Calculated properties

r2SCAN gives a neutral Pt vacancy in Pt2Cu3 (space group P42/m) (40-atom cell) an average outward relaxation of the first-neighbor shell around the defect of -0.050 Å and a largest displacement magnitude among host-lattice atoms of 0.083 Å.
OFR2 predicts that full-Heusler Co2FeSi has a calculated E_gap of 0.0 eV.
HSE06 gives the (100) surface of Ru3Ir (space group Pmmn) (6.4 Å film) a calculated E_gap of 0.0 eV.
PET-MAD-S 1.6 (machine-learned potential) predicts that Zr substituting for Nb (next to 12 Nb, 1 Pd and 1 W) in Nb6WPd (space group I4/mmm) (1 in 24) has a substitution energy of 0.4 eV.
PBEsol gives RhSn4(001) (space group #142) (17.4 Å film) a work function φ of 4.3 eV.
r2SCAN predicts that FeCoPd2(100) (space group #139) (7.5 Å film) (remark: doubtful: it includes the strain energy of another functional's geometry) has an E_surf of 2.0 J m-2.
HSE06 gives the neutral point defect Va_Pb (site 2 of 4) in Pb4Sn4S7Se (space group #6) (32-atom cell) a calculated E_gap (HOMO-LUMO) of 0.000 eV.
LDA predicts that the point defect N_O (next to 1 P) in Y2VPO8 (space group #119) (1 in 24) has a calculated E_gap (HOMO-LUMO) of 0.286 eV.
PBEsol predicts that the neutral point defect Va_Se (next to 1 Ca and 5 La) in CaLa3Se4 (space group #65) (32-atom cell, from the pure elements) has a formation enthalpy of 4.6 eV.
r2SCAN gives ScCuAgAl3 (space group #194) a mean atomic volume of 17 Å³/atom.
PBEsol predicts that the (001) surface of Nb2O2F3 (space group C2/c) (8.1 Å film) has an E_surf of 1.0 J m-2.
LDA predicts that SrAu4ZnIn(100) (space group #119) (3.5 Å film) (remark: doubtful: it includes the strain energy of another functional's geometry) has an E_surf of 1.3 J m-2.
LDA gives PdAgZn2(110) (space group #225) (10.8 Å film) a calculated E_gap of 0.0 eV.
r2SCAN gives the point defect Se_B in CuBS2 (space group #122) (1 in 10) a substitution energy of 3.9 eV.
r2SCAN predicts that CsRbInBiI6 (space group #216) has a mean atomic volume of 49 Å³/atom.
r2SCAN+SOC predicts that the (11-20) surface of V6Mo (space group R-3) (11.1 Å film) has an E_surf of 3.1 J m-2.
r2SCAN gives the point defect Cd_Ga (site 2 of 4) in In4Ga4N7As (space group #6) (12.5% Cd) a near-Fermi-level density of states (DOS, window half-width ≈ 0.4 eV) of 0.036 states/eV per atom.
r2SCAN predicts that Sn3Ge2Si3 (space group #156) has a unit-cell parameter a of 4.147 Å and a lattice constant c of 13.94 Å.
PBEsol predicts that HfIrAl5 (space group P4/mmm) has a near-Fermi-level density of states (DOS, window half-width ≈ 0.4 eV) of 0.344 states/eV per atom.
PBEsol predicts that the neutral point defect Va_Rb in Rb2CaAgF6 (space group #123) (30-atom cell) has a near-Fermi-level density of states (DOS, window half-width ≈ 0.4 eV) of 0.231 states/eV per atom.
HSE06 gives the neutral point defect Zn_As in Pt5ZnAs (space group #123) (28-atom cell, from the pure elements) (remark: doubtful: it includes the strain energy of another functional's geometry) a formation enthalpy of 1.4 eV.
rVV10 gives the point defect Sb_Bi (site 3 of 3) in Bi3InTe6 (space group #8) (1 in 9) a unit-cell parameter a of 7.697 Å, a unit cell dimension b of 4.477 Å, a lattice constant c of 20.53 Å, a mean dopant–neighbour distance over the 6 closest atoms of 3.171 Å and a change in cell volume per atom of -0.564 %.
PBEsol gives Ti2VSi2 (space group #127) (remark: doubtful: two programs disagree under PBEsol) a k at 589 nm of 3.015.
PBEsol gives the neutral point defect Va_La in La2Au3Zn6 (space group #157) (33-atom cell, from the pure elements) a formation enthalpy of 3.3 eV.
PBEsol predicts that K8Au2TeCl5 (space group #65) (far pair) (remark: doubtful) has a binding energy Eb of the defect pair (negative for attraction) of 0.008 eV.
r2SCAN gives the point defect As_Te (2-fold site) in Ga2Te3 (space group #109) (1 in 18) a net spin magnetisation per cell of 1 Bohr magnetons and a largest local spin magnetic moment μ_spin of 0.435 Bohr magnetons.
vdW-DF2 predicts that a (11-20) film of PtFeO2 (about 8 Å thick (on the ordered crystal's own axes), with Ni for the outermost Fe) has a magnetic moment of 0.2 μ_B/atom.
HSE06 gives ScIn3AlN5(100) (space group #44) (3.4 Å film) an E_vac − E_VBM of 5.1 eV.
r2SCAN predicts that Sr2PtIn6(10-10) (space group #164) (11.4 Å film) has a calculated E_gap of 0.0 eV.
r2SCAN predicts that a neutral Sr vacancy in SrCaMnO4 (space group I4mm) (28-atom cell) has an average outward relaxation of the first-neighbor shell around the defect of 0.068 Å and a largest displacement magnitude among host-lattice atoms of 0.168 Å.
r2SCAN predicts that the (110) surface of Sc3Co2Pd (space group P4/mmm) (6.7 Å film) (remark: doubtful) has a near-Fermi-level density of states (DOS, window half-width ≈ 0.2 eV) of 0.600 states/eV per atom.
r2SCAN predicts that the point defect Mn_Ti in D019 Ti3In (1 in 18) (remark: doubtful: the cells may be in different spin or electronic states, so their differences needn't come from the stated change) has a near-Fermi-level density of states (DOS, window half-width ≈ 0.4 eV) of 0.903 states/eV per atom.